Simulation summary

Compound & Symmetry & Functional & Remark & Mixing energy relative to Ge2SiN4 and Ge2SnN4 in the R3m structure [meV/atom] \\
\hline
rhombohedral Ge4SnSiN8 & R3m, #160 & r2SCAN & doubtful: it includes the strain energy of another functional's geometry & 52.02 \\